{"formula": "BaTm2O4", "sg": "Cmcm", "xc": "r2SCAN", "a-axis lattice thermal conductivity at room temperature (r2SCAN, phonon BTE) [W/(m·K)]": 10.28, "b-axis lattice thermal conductivity at room temperature from the Boltzmann transport equation with r2SCAN [W/(m·K)]": 6.47, "κph ∥ c (300 K, BTE, r2SCAN) [W/(m·K)]": 6.18, "phonon mean free path at which the normalized cumulative κL reaches 0.5 (BTE with r2SCAN, T = 300 K) [nm]": 28.2, "Tr(κL)/3 of the isotopically pure material at room temperature (BTE, r2SCAN functional) [W/(m·K)]": 7.66, "four-phonon contribution to the total scattering rate of heat-carrying phonons at room temperature (BTE, r2SCAN) [%]": 6.5}
{"formula": "Cu6TaNbS8", "sg": "P-4m2", "xc": "r2SCAN", "a-axis lattice thermal conductivity at room temperature (r2SCAN, phonon BTE) [W/(m·K)]": 4.03, "b-axis lattice thermal conductivity at room temperature from the Boltzmann transport equation with r2SCAN [W/(m·K)]": 4.03, "κph ∥ c (300 K, BTE, r2SCAN) [W/(m·K)]": 4.15, "phonon mean free path at which the normalized cumulative κL reaches 0.5 (BTE with r2SCAN, T = 300 K) [nm]": 51.8, "Tr(κL)/3 of the isotopically pure material at room temperature (BTE, r2SCAN functional) [W/(m·K)]": 4.10, "four-phonon contribution to the total scattering rate of heat-carrying phonons at room temperature (BTE, r2SCAN) [%]": 9.0}
{"formula": "Al2InF9", "sg": "P321", "xc": "r2SCAN", "a-axis lattice thermal conductivity at room temperature (r2SCAN, phonon BTE) [W/(m·K)]": 3.24, "b-axis lattice thermal conductivity at room temperature from the Boltzmann transport equation with r2SCAN [W/(m·K)]": 3.24, "κph ∥ c (300 K, BTE, r2SCAN) [W/(m·K)]": 5.20, "phonon mean free path at which the normalized cumulative κL reaches 0.5 (BTE with r2SCAN, T = 300 K) [nm]": 14.7, "Tr(κL)/3 of the isotopically pure material at room temperature (BTE, r2SCAN functional) [W/(m·K)]": 3.90, "four-phonon contribution to the total scattering rate of heat-carrying phonons at room temperature (BTE, r2SCAN) [%]": 10.0}
{"formula": "In2Cu2Se3S", "sg": "C2", "xc": "r2SCAN", "a-axis lattice thermal conductivity at room temperature (r2SCAN, phonon BTE) [W/(m·K)]": 6.63, "b-axis lattice thermal conductivity at room temperature from the Boltzmann transport equation with r2SCAN [W/(m·K)]": 6.01, "κph ∥ c (300 K, BTE, r2SCAN) [W/(m·K)]": 6.33, "phonon mean free path at which the normalized cumulative κL reaches 0.5 (BTE with r2SCAN, T = 300 K) [nm]": 265.5, "Tr(κL)/3 of the isotopically pure material at room temperature (BTE, r2SCAN functional) [W/(m·K)]": 6.38, "four-phonon contribution to the total scattering rate of heat-carrying phonons at room temperature (BTE, r2SCAN) [%]": 16.9}
{"formula": "CuGaSnS4", "sg": "I-4", "xc": "r2SCAN", "a-axis lattice thermal conductivity at room temperature (r2SCAN, phonon BTE) [W/(m·K)]": 8.95, "b-axis lattice thermal conductivity at room temperature from the Boltzmann transport equation with r2SCAN [W/(m·K)]": 8.95, "κph ∥ c (300 K, BTE, r2SCAN) [W/(m·K)]": 12.00, "phonon mean free path at which the normalized cumulative κL reaches 0.5 (BTE with r2SCAN, T = 300 K) [nm]": 146.8, "Tr(κL)/3 of the isotopically pure material at room temperature (BTE, r2SCAN functional) [W/(m·K)]": 10.20, "four-phonon contribution to the total scattering rate of heat-carrying phonons at room temperature (BTE, r2SCAN) [%]": 16.8}
{"formula": "ZnMg2S3", "sg": "Cc", "xc": "r2SCAN+rVV10", "a-axis lattice thermal conductivity at room temperature (r2SCAN, phonon BTE) [W/(m·K)]": 13.20, "b-axis lattice thermal conductivity at room temperature from the Boltzmann transport equation with r2SCAN [W/(m·K)]": 11.33, "κph ∥ c (300 K, BTE, r2SCAN) [W/(m·K)]": 13.87, "phonon mean free path at which the normalized cumulative κL reaches 0.5 (BTE with r2SCAN, T = 300 K) [nm]": 112.4, "Tr(κL)/3 of the isotopically pure material at room temperature (BTE, r2SCAN functional) [W/(m·K)]": 13.16, "four-phonon contribution to the total scattering rate of heat-carrying phonons at room temperature (BTE, r2SCAN) [%]": 8.3}
{"formula": "Bi3Sn2Cd2P", "sg": "C2", "xc": "r2SCAN+rVV10", "remark": "without scattering by electrons; metallic, and in good metals electrons carry most of the heat; the lattice part leaves out scattering by electrons, so may be too high", "a-axis lattice thermal conductivity at room temperature (r2SCAN, phonon BTE) [W/(m·K)]": 0.89, "b-axis lattice thermal conductivity at room temperature from the Boltzmann transport equation with r2SCAN [W/(m·K)]": 1.00, "κph ∥ c (300 K, BTE, r2SCAN) [W/(m·K)]": 0.99, "Tr(κL)/3 of the isotopically pure material at room temperature (BTE, r2SCAN functional) [W/(m·K)]": 0.95, "largest eigenvalue of κ_lat (r2SCAN, phonon BTE, T = 300 K) [W/(m·K)]": 1.00}
{"formula": "CuLa2CsSe4", "sg": "Cmcm", "xc": "r2SCAN", "a-axis lattice thermal conductivity at room temperature (r2SCAN, phonon BTE) [W/(m·K)]": 2.15, "b-axis lattice thermal conductivity at room temperature from the Boltzmann transport equation with r2SCAN [W/(m·K)]": 1.30, "κph ∥ c (300 K, BTE, r2SCAN) [W/(m·K)]": 1.49, "phonon mean free path at which the normalized cumulative κL reaches 0.5 (BTE with r2SCAN, T = 300 K) [nm]": 28.3, "Tr(κL)/3 of the isotopically pure material at room temperature (BTE, r2SCAN functional) [W/(m·K)]": 1.65, "four-phonon contribution to the total scattering rate of heat-carrying phonons at room temperature (BTE, r2SCAN) [%]": 11.1}
{"formula": "WIn6O12", "sg": "R-3", "xc": "r2SCAN", "a-axis lattice thermal conductivity at room temperature (r2SCAN, phonon BTE) [W/(m·K)]": 3.23, "b-axis lattice thermal conductivity at room temperature from the Boltzmann transport equation with r2SCAN [W/(m·K)]": 3.23, "κph ∥ c (300 K, BTE, r2SCAN) [W/(m·K)]": 4.07, "phonon mean free path at which the normalized cumulative κL reaches 0.5 (BTE with r2SCAN, T = 300 K) [nm]": 37.0, "Tr(κL)/3 of the isotopically pure material at room temperature (BTE, r2SCAN functional) [W/(m·K)]": 3.51, "four-phonon contribution to the total scattering rate of heat-carrying phonons at room temperature (BTE, r2SCAN) [%]": 6.9}
{"formula": "NbBiO4", "sg": "P-1", "xc": "r2SCAN", "a-axis lattice thermal conductivity at room temperature (r2SCAN, phonon BTE) [W/(m·K)]": 2.02, "b-axis lattice thermal conductivity at room temperature from the Boltzmann transport equation with r2SCAN [W/(m·K)]": 1.93, "κph ∥ c (300 K, BTE, r2SCAN) [W/(m·K)]": 1.71, "phonon mean free path at which the normalized cumulative κL reaches 0.5 (BTE with r2SCAN, T = 300 K) [nm]": 13.9, "Tr(κL)/3 of the isotopically pure material at room temperature (BTE, r2SCAN functional) [W/(m·K)]": 1.88, "four-phonon contribution to the total scattering rate of heat-carrying phonons at room temperature (BTE, r2SCAN) [%]": 11.9}
{"formula": "Sr4Se3S", "sg": "R-3m", "xc": "r2SCAN+rVV10", "a-axis lattice thermal conductivity at room temperature (r2SCAN, phonon BTE) [W/(m·K)]": 9.08, "b-axis lattice thermal conductivity at room temperature from the Boltzmann transport equation with r2SCAN [W/(m·K)]": 9.08, "κph ∥ c (300 K, BTE, r2SCAN) [W/(m·K)]": 8.32, "phonon mean free path at which the normalized cumulative κL reaches 0.5 (BTE with r2SCAN, T = 300 K) [nm]": 33.0, "Tr(κL)/3 of the isotopically pure material at room temperature (BTE, r2SCAN functional) [W/(m·K)]": 9.08, "four-phonon contribution to the total scattering rate of heat-carrying phonons at room temperature (BTE, r2SCAN) [%]": 12.0}
{"formula": "ZnSrAsF", "sg": "P4/nmm", "xc": "r2SCAN+rVV10", "a-axis lattice thermal conductivity at room temperature (r2SCAN, phonon BTE) [W/(m·K)]": 5.42, "b-axis lattice thermal conductivity at room temperature from the Boltzmann transport equation with r2SCAN [W/(m·K)]": 5.42, "κph ∥ c (300 K, BTE, r2SCAN) [W/(m·K)]": 3.45, "phonon mean free path at which the normalized cumulative κL reaches 0.5 (BTE with r2SCAN, T = 300 K) [nm]": 25.8, "Tr(κL)/3 of the isotopically pure material at room temperature (BTE, r2SCAN functional) [W/(m·K)]": 4.79, "four-phonon contribution to the total scattering rate of heat-carrying phonons at room temperature (BTE, r2SCAN) [%]": 7.1}
{"formula": "In2MgO4", "sg": "Imma", "xc": "r2SCAN", "a-axis lattice thermal conductivity at room temperature (r2SCAN, phonon BTE) [W/(m·K)]": 19.21, "b-axis lattice thermal conductivity at room temperature from the Boltzmann transport equation with r2SCAN [W/(m·K)]": 21.57, "κph ∥ c (300 K, BTE, r2SCAN) [W/(m·K)]": 18.14, "phonon mean free path at which the normalized cumulative κL reaches 0.5 (BTE with r2SCAN, T = 300 K) [nm]": 161.3, "Tr(κL)/3 of the isotopically pure material at room temperature (BTE, r2SCAN functional) [W/(m·K)]": 19.73, "four-phonon contribution to the total scattering rate of heat-carrying phonons at room temperature (BTE, r2SCAN) [%]": 3.4}
{"formula": "SrKP", "sg": "Pnma", "xc": "r2SCAN", "a-axis lattice thermal conductivity at room temperature (r2SCAN, phonon BTE) [W/(m·K)]": 1.50, "b-axis lattice thermal conductivity at room temperature from the Boltzmann transport equation with r2SCAN [W/(m·K)]": 2.12, "κph ∥ c (300 K, BTE, r2SCAN) [W/(m·K)]": 2.07, "phonon mean free path at which the normalized cumulative κL reaches 0.5 (BTE with r2SCAN, T = 300 K) [nm]": 14.7, "Tr(κL)/3 of the isotopically pure material at room temperature (BTE, r2SCAN functional) [W/(m·K)]": 1.91, "four-phonon contribution to the total scattering rate of heat-carrying phonons at room temperature (BTE, r2SCAN) [%]": 14.0}
{"formula": "ZnCd4Te5", "sg": "R3m", "xc": "r2SCAN", "a-axis lattice thermal conductivity at room temperature (r2SCAN, phonon BTE) [W/(m·K)]": 3.96, "b-axis lattice thermal conductivity at room temperature from the Boltzmann transport equation with r2SCAN [W/(m·K)]": 3.96, "κph ∥ c (300 K, BTE, r2SCAN) [W/(m·K)]": 3.82, "phonon mean free path at which the normalized cumulative κL reaches 0.5 (BTE with r2SCAN, T = 300 K) [nm]": 107.2, "Tr(κL)/3 of the isotopically pure material at room temperature (BTE, r2SCAN functional) [W/(m·K)]": 3.97, "four-phonon contribution to the total scattering rate of heat-carrying phonons at room temperature (BTE, r2SCAN) [%]": 23.5}
{"formula": "Cd2Ba3P4", "sg": "C2/m", "xc": "r2SCAN+rVV10", "remark": "without scattering by electrons", "a-axis lattice thermal conductivity at room temperature (r2SCAN, phonon BTE) [W/(m·K)]": 2.22, "b-axis lattice thermal conductivity at room temperature from the Boltzmann transport equation with r2SCAN [W/(m·K)]": 2.96, "κph ∥ c (300 K, BTE, r2SCAN) [W/(m·K)]": 1.97, "Tr(κL)/3 of the isotopically pure material at room temperature (BTE, r2SCAN functional) [W/(m·K)]": 2.42, "largest eigenvalue of κ_lat (r2SCAN, phonon BTE, T = 300 K) [W/(m·K)]": 2.96}